First-principles data

compound  space group  system  method  remark  result
amorphous InGaZnO4 with a low mass density of 4.75 g cm⁻³  -  Ga atom (neighbours O at 1.82, 1.82, 1.84 and 1.85 Å; nearest metal In at 2.79 Å), quenched sample no. 2, free of defects  LAK ΔSCF on r2SCAN geometries  not checked against measurements; a learned potential made the glass  Ga 2p core-level binding energy shift relative to the Ga average in the defect-free film -0.53 eV
beta-Ga2O3  C2/m  Ta on Ga's site, charge +2, on the Ga site with 6 O at 1.94 to 2.07 Å, atom: Ga with 6 O at 1.90 to 2.18 Å, 3.1 Å from the defect  r2SCAN ΔSCF  such values missed their lab check, which had only other elements  gallium 2p core-electron binding energy minus its value at the same site in the defect-free lattice 0.96 eV; ΔEB(Ga 2p) relative to the perfect-crystal Ga site average 0.92 eV; Ga 2p initial-state CLS vs. the equivalent site in defect-free bulk 1.00 eV; final-state contribution to the Ga 2p core-level shift relative to the same site in the perfect crystal -0.04 eV